Calculated properties

r2SCAN gives H at an interstitial site in cadmium telluride (CdTe) (charge -1, C2v symmetry, local vibrational mode: the 2nd highest of 3) a deuterium isotopic shift Δν in the harmonic approximation (D substituted for the defect H) of -257.8 cm⁻¹ and a harmonic isotopic frequency ratio ω_H/ωD (D substituted for the H atom of the defect) of 1.408.

ωB97M-V/SMD//B3LYP-D4 gives the second transition structure along the aqueous reaction pathway for water-induced Si–O scission in SiO2 modeled as a SiF3-OSi(OH)3 cluster (3 further explicit waters, in pure water, associative path; at this point: H transfer) a Si–O(leaving group) Wiberg bond index of 0.68, an IAO net charge q(Si) of the central atom of 2.03 e and a leaving-oxygen IAO charge of -1.03 e.

PBEsol ΔSCF on r²SCAN+rVV10 geometries predicts that a surface O atom (bonded to Ga, and to Si of the adsorbate; 0.4 Å above the adsorbate-free surface's top heavy atom) beside reacted SiH3(NMe2) (split into C2H8NSi (on O and Zn) and H (on Ga)) on bare amorphous InGaZnO4 (coverage 0.86 per nm²) (remark: its lab check passed, but had no case like this; one small patch, and a learned potential made the glass; other products may be lower) has an O 1s binding energy (referenced to the vacuum level of the adsorbate-free surface, calibrated to one measured line) of 537.22 eV and a ΔEB(O 1s) relative to the substrate line of 1.13 eV.

ωB97M-V//ωB97X-D3(BJ) gives the gas-phase dissociative electron attachment e⁻ + SnCl3(NEtMe) → SnCl3⁻ + NEtMe (remark: not checked against measurements) a 0 K thermochemical threshold energy of -1.60 eV.

HSE06 predicts that wurtzite Al0.67Sc0.33N with Y on 8.33% of the cation sites (stress-free, one quasi-random Al28Sc16Y4N48 cell) (remark: the same calculation in r2SCAN+rVV10 missed its lab check) has an electronic dielectric constant in the basal plane of 4.93 and an εzz^∞ (z ∥ c) of 5.11.

LDA on rescaled PBEsol geometries gives the (6-1-50) facet of ruthenium metal (Ru) (P63/mmc) (unreconstructed, terrace ending in a close pair of planes, vicinal to (10-10), lowest-energy edge termination in PBEsol, whose least coordinated atom is Ru with 7 neighbours) (remark: not checked against measurements) a surface energy of 3.81 J/m^2.

r2SCAN predicts that an In atom (bonded to 5 O; 2.66 Å from the defect) at an O vacancy (charge +2; the missing O was bonded to 4 In; nearest metals In at 2.1 Å, In at 2.5 Å, In at 2.6 Å, In at 2.7 Å and Zn at 3.6 Å) in amorphous phase of In-Ga-Zn-O with 2:1:1 cation stoichiometry (remark: such values missed their lab check, which had only other elements; a learned potential made the glass) has a nuclear quadrupole interaction constant C_Q(¹¹⁵In) of 333 MHz and an EFG tensor asymmetry of 0.87.

vdW-DF2 gives NH3 on an initially clean (110) surface of RuAl (coverage 1.00 per nm², intact) a shortest N-Ru bond length between adsorbate and surface of 2.34 Å.